DFT results

C₃H₄N₄ (space group #14) / r2SCAN+rVV10 / carbon 2p occupation number per atom: 2.3 / DOS-weighted average of E − E_VBM over occupied C 2p states: -5.79 eV / hydrogen 1s occupation number per atom: 0.6 / DOS-weighted average of E − E_VBM over occupied H 1s states: -6.94 eV / nitrogen 2p occupation number per atom: 3.6 / DOS-weighted average of E − E_VBM over occupied N 2p states: -4.55 eV
silver magnesium palladium fluoride AgMgPdF₆ (space group #15) / r2SCAN meta-GGA / silver 4d occupation number per atom: 9.8 / DOS-weighted average of E − E_VBM over occupied Ag 4d states: -1.12 eV / palladium 4d occupation number per atom: 8.0 / DOS-weighted average of E − E_VBM over occupied Pd 4d states: -3.43 eV / fluorine 2p occupation number per atom: 5.7 / DOS-weighted average of E − E_VBM over occupied F 2p states: -4.60 eV
AgNiCl₂F₃ (space group #15) / r2SCAN+U / fluorine 2p occupation number per atom: 5.6 / DOS-weighted average of E − E_VBM over occupied F 2p states: -2.97 eV
palladium gold antimonide Pd₆Au₃Sb (space group #11) / r2SCAN meta-GGA / antimony 5p occupation number per atom: 3.1 / occupied Sb 5p band centre relative to EF: -4.74 eV
CsHSO4 (space group P21/c) / r2SCAN meta-GGA / cesium 5p occupation number per atom: 6.0 / DOS-weighted average of E − E_VBM over occupied Cs 5p states: -5.48 eV / hydrogen 1s occupation number per atom: 0.4 / DOS-weighted average of E − E_VBM over occupied H 1s states: -8.16 eV / sulfur 3p occupation number per atom: 1.3 / DOS-weighted average of E − E_VBM over occupied S 3p states: -5.87 eV
yttrium rhodium tin germanide Y₃RhSn₃Ge₂ (space group #189) / r2SCAN meta-GGA / yttrium 4d occupation number per atom: 2.1 / occupied Y 4d band centre relative to EF: -2.75 eV / rhodium 4d occupation number per atom: 8.5 / occupied Rh 4d band centre relative to EF: -2.90 eV / tin 5s occupation number per atom: 1.4 / occupied Sn 5s band centre relative to EF: -7.85 eV
strontium cobalt iridium germanide SrCoIrGe₂ (space group #119) / r2SCAN meta-GGA / germanium 4p occupation number per atom: 3.1 / occupied Ge 4p band centre relative to EF: -3.57 eV
zirconium titanium nitride Zr₂TiN₃ (space group #71) / r2SCAN meta-GGA / zirconium 4d occupation number per atom: 2.4 / occupied Zr 4d band centre relative to EF: -4.48 eV / titanium 3d occupation number per atom: 2.5 / occupied Ti 3d band centre relative to EF: -3.41 eV / nitrogen 2p occupation number per atom: 4.2 / occupied N 2p band centre relative to EF: -5.30 eV
strontium silver arsenide SrAgAs (space group #109) / r2SCAN+rVV10 / silver 4d occupation number per atom: 9.8 / occupied Ag 4d band centre relative to EF: -5.34 eV / arsenic 4s occupation number per atom: 1.8 / occupied As 4s band centre relative to EF: -10.97 eV / arsenic 4p occupation number per atom: 4.6 / occupied As 4p band centre relative to EF: -2.53 eV
PbZr(BO3)2 (space group R-3c) / r2SCAN meta-GGA / boron 2p occupation number per atom: 1.0 / DOS-weighted average of E − E_VBM over occupied B 2p states: -4.69 eV / oxygen 2p occupation number per atom: 4.9 / DOS-weighted average of E − E_VBM over occupied O 2p states: -3.02 eV
Sr2InRhO5 (space group Cmc21) / r2SCAN meta-GGA / indium 5s occupation number per atom: 0.6 / DOS-weighted average of E − E_VBM over occupied In 5s states: -5.95 eV / indium 5p occupation number per atom: 0.7 / DOS-weighted average of E − E_VBM over occupied In 5p states: -4.29 eV / rhodium 4d occupation number per atom: 7.4 / DOS-weighted average of E − E_VBM over occupied Rh 4d states: -2.17 eV
calcium magnesium oxide Ca₂MgO₃ (space group #71) / r2SCAN meta-GGA / oxygen 2p occupation number per atom: 5.4 / DOS-weighted average of E − E_VBM over occupied O 2p states: -1.27 eV